Calculated properties

r2SCAN gives Na6RhF12 (P-1) a Rh–F nearest-neighbor distance of 1.84 Å, a F–F nearest-neighbor distance of 2.04 Å and a Na–F nearest-neighbor distance of 2.17 Å.

r2SCAN gives CuMg$_{6}$Rh$_{5}$ (Immm, no. 71) a 44 component of the elastic stiffness tensor in Voigt notation of 78.6 GPa, a 55 component of the elastic stiffness tensor in Voigt notation of 44.1 GPa and a 66 component of the elastic stiffness tensor in Voigt notation of 78.0 GPa.

r2SCAN gives Au$_{4}$MnZr (P4/mmm, no. 123) a PDOS(E$_{F}$) of zirconium 4d orbitals per eV per atom of Zr of 1.08, a PDOS(E$_{F}$) of manganese 3d orbitals per eV per atom of Mn of 0.16 and a PDOS(E$_{F}$) of gold 5d orbitals per eV per atom of Au of 0.065.

r2SCAN+rVV10 predicts that La$_{3}$NZn (Pnma, no. 62) has a 11 component of the elastic stiffness tensor in Voigt notation of 107 GPa, a 12 component of the elastic stiffness tensor in Voigt notation of 40.3 GPa, a 13 component of the elastic stiffness tensor in Voigt notation of 54.4 GPa, a 22 component of the elastic stiffness tensor in Voigt notation of 102 GPa, a 23 component of the elastic stiffness tensor in Voigt notation of 48.6 GPa and a 33 component of the elastic stiffness tensor in Voigt notation of 101 GPa.

r2SCAN gives Y6CrGe2S14 (P1) a 45 component of the elastic stiffness tensor in Voigt notation of 1.0 GPa, a 46 component of the elastic stiffness tensor in Voigt notation of 3.4 GPa and a 56 component of the elastic stiffness tensor in Voigt notation of 0.0 GPa.

r2SCAN gives P$_{3}$SiZr$_{2}$ (P-4m2, no. 115) a Si–P nearest-neighbor distance of 2.50 Å and a Zr–P nearest-neighbor distance of 2.68 Å.

r2SCAN+rVV10 predicts that tin-119 Mössbauer spectra of Br$_{9}$Cs$_{3}$SnSr$_{2}$ (P-3m1, no. 164) has a Sn isomer shift relative to CaSnO$_{3}$ or SnO$_{2}$ of 4.29 mm/s, a ΔE$_{Q}$(Sn) of -0.01 mm/s, an EFG tensor eigenvalue V$_{zz}$ for Sn of 0.125 ×10²¹ V/m² and a η$_{Q}$(Sn) of 0.00.

r2SCAN+rVV10 predicts that As$_{2}$Ga$_{2}$K$_{3}$ (Immm, no. 71) has a real permittivity ε′ at 633 nm of 8.4 and an imaginary part of the relative permittivity at 633 nm of 4.0.

r2SCAN predicts that AlCu$_{3}$Ga$_{4}$Y$_{2}$ (P-4m2, no. 115) has a G of 53.0 GPa, an elastic modulus (E) of 135 GPa, a Poisson ratio of 0.28, a crystal density of 6.52 g/cm^3, a K of 101 GPa and a universal anisotropy factor A$_{U}$ of 0.33.

r2SCAN predicts that Co$_{6}$MgP$_{4}$ (P-6m2, no. 187) has a bulk modulus of 213 GPa.

r2SCAN predicts that Co$_{5}$Hf$_{4}$Sc (P4/mmm, no. 123) has a net magnetization of 0.41 μB per atom.

r2SCAN predicts that AlGd$_{2}$Ni$_{2}$ (Immm, no. 71) has a PDOS(E$_{F}$) of gadolinium 5d orbitals per eV per atom of Gd of 0.72, a PDOS(E$_{F}$) of gadolinium 4f orbitals per eV per atom of Gd of 0.041, a PDOS(E$_{F}$) of nickel 3d orbitals per eV per atom of Ni of 0.49 and a PDOS(E$_{F}$) of aluminum 3p orbitals per eV per atom of Al of 0.69.

r2SCAN predicts that Mn2NiPt6 (Fmmm) has a net magnetization of 0.00 μB per atom.

r2SCAN gives AgLa$_{2}$Ru (P4/mmm, no. 123) a λ$_{dip}$ (reflectance) of 650 nm and a reflectivity at the bottom of the spectral dip of 51 %.

r2SCAN predicts that BaInNi (C2/m, no. 12) has a density of states at the Fermi level of 0.58 per eV per atom.

HSE06 gives EuNi2As2 (I4/mmm) a computed band gap of 0.00 eV.